With PET-OMat-S (machine-learned potential), we obtain for a sheet of VSnSe4 (+2% uniaxial strain along a shortest lattice vector, other dimensions held) an elastic strain energy of 2.236 meV per atom and a uniaxial membrane stress (negative in compression) of 0.875 N/m.
Calculations on Y2ScInN4 in P2/m, monoclinic ((010) in-plane biaxial strain of -1.5%) with PBEsol yield an elastic strain energy of 7.266 meV per atom and a mean in-plane stress σ_∥ (positive = tensile) of -5.875 GPa.
With PET-OMat-S (machine-learned potential), we obtain for chromium vanadate in P-421m, tetragonal ((100) in-plane biaxial strain of +2.4%) an elastic strain energy of 10.33 meV per atom and a mean in-plane stress σ_∥ (positive = tensile) of 6.776 GPa.
Calculations on silver cobalt oxide in R-3m, rhombohedral (-0.75% [0001] uniaxial strain) with CHGNet 0.3.0+D3(BJ) (machine-learned potential) yield an elastic strain energy of 0.514 meV per atom and an applied uniaxial stress (σ > 0 for tension) of -1.904 GPa.